DFT results

- BSr$_{2}$ [I4/mmm]: r²SCAN calculated band gap E$_{g}$ 0.00 eV
- Li$_{2}$Mn$_{3}$O$_{10}$Si$_{3}$ [C2/c]: HSE calculated band gap E$_{g}$ 4.30 eV
- AlFe$_{3}$Ga [R$\bar{3}$m]: r²SCAN calculated band gap E$_{g}$ 0.00 eV
- K8MnGa4Al3O16(OH)4 [P1]: r²SCAN calculated band gap E$_{g}$ 0.79 eV
- Y3B [I4/mmm]: r²SCAN calculated band gap E$_{g}$ 0.00 eV
- N$_{4}$O$_{8}$Zr$_{7}$ [P1]: HSE calculated band gap E$_{g}$ 4.14 eV
- RuSe$_{2}$ [Pnnm]: r2SCAN+rVV10 calculated band gap E$_{g}$ 0.81 eV [lab value: RuSe2 (Pa-3): band gap 0.9 eV]
- La$_{2}$O$_{9}$Tc$_{3}$ [Imma]: HSE calculated band gap E$_{g}$ 2.55 eV
- MnSnAs2 [I-42d]: HSE calculated band gap E$_{g}$ 1.54 eV
- FInO [Pmmn]: HSE calculated band gap E$_{g}$ 3.13 eV
- C$_{14}$H$_{6}$N$_{6}$Se [P1]: HSE calculated band gap E$_{g}$ 1.19 eV
- Na2ZnSnO4 [I-42m]: GW (G0W0 from HSE06) calculated band gap E$_{g}$ 4.56 eV
- AgBi$_{9}$Li$_{26}$ [P$\bar{6}$2m]: HSE calculated band gap E$_{g}$ 0.76 eV
- Mg$_{2}$Se$_{5}$Ti$_{2}$ [P2$_{1}$/m]: r2SCAN+rVV10 calculated band gap E$_{g}$ 0.00 eV
- Cl$_{3}$LiSTi [P2/m]: HSE calculated band gap E$_{g}$ 2.21 eV
- AgGaNb$_{2}$S$_{5}$ [P2$_{1}$/m]: r2SCAN+rVV10 calculated band gap E$_{g}$ 0.20 eV
- Mg$_{3}$MoN$_{4}$ [P1]: HSE calculated band gap E$_{g}$ 2.32 eV
- As$_{4}$Ba$_{3}$Mo$_{2}$ [F$\bar{4}$3m]: r²SCAN calculated band gap E$_{g}$ 0.55 eV
- LiSc2O2N [P-3m1]: HSE calculated band gap E$_{g}$ 3.22 eV
- Ag$_{3}$As$_{2}$Cs$_{3}$ [R$\bar{3}$m]: HSE06 with spin-orbit coupling calculated band gap E$_{g}$ 1.95 eV
- AgCsSn$_{2}$ [Fd$\bar{3}$m]: r²SCAN calculated band gap E$_{g}$ 0.00 eV
- Cs$_{2}$FeNiO$_{4}$ [P$\bar{1}$]: HSE calculated band gap E$_{g}$ 3.25 eV
- As$_{7}$O$_{20}$Te [C2]: HSE calculated band gap E$_{g}$ 1.28 eV
- chalcopyrite AgGaTe$_{2}$: DD-RSH-CAM with spin-orbit coupling calculated band gap E$_{g}$ 1.25 eV [lab value: band gap 1.32 eV (chalcopyrite, 300 K)]
- Sr2ZnSeO6 [I4/m]: r²SCAN calculated band gap E$_{g}$ 1.05 eV
- CaH$_{6}$Y$_{2}$ [Immm]: HSE calculated band gap E$_{g}$ 0.00 eV
- KLa$_{5}$LiMoO$_{18}$Tc$_{4}$ [P1]: HSE calculated band gap E$_{g}$ 1.32 eV
- BiCs$_{2}$Cu$_{3}$S$_{4}$ [P2$_{1}$3]: r2SCANh calculated band gap E$_{g}$ 2.94 eV
- HfO$_{6}$Ti$_{2}$ [C2/m]: r²SCAN calculated band gap E$_{g}$ 3.45 eV
- CaO$_{2}$P$_{2}$Si$_{2}$ [Fdd2]: HSE calculated band gap E$_{g}$ 2.91 eV
- AlTiTaN4 [P4122]: r²SCAN calculated band gap E$_{g}$ 1.36 eV
- Bi$_{2}$Se$_{3}$ [C2/m]: G0W0 with spin-orbit coupling calculated band gap E$_{g}$ 0.66 eV [lab value: Bi2Se3 (tetradymite, R-3m): band gap 0.27 eV (298 K)]